DFT results

Formula	Symmetry	Theory	Result
DyZn5	P6/mmm	DFT (r2SCAN)	r2SCAN square-wire resistivity ρ (w = 8 nm, T = 300 K, any SOC correction included) 22.5 uOhm cm; Drude scattering time τ at room temperature 9.8 fs; r2SCAN Ziman electron-phonon resistivity at 77 K, SOC-corrected where applicable 3.46 uOhm cm; r2SCAN plasma frequency 5.32 eV; temperature coefficient of the phonon-limited resistivity at room temperature (r2SCAN, with any spin-orbit correction) 0.348 % per K; maximum-to-minimum directional resistivity ratio from r2SCAN with any spin-orbit coupling correction 1.62
Mg2Al4Ge5O18	Cccm, no. 66	DFT (r2SCAN)	volumetric mass density 3.13 g/cm³; energy above the convex hull of competing phases 52 meV atom⁻¹; cohesive energy 5.52 eV/atom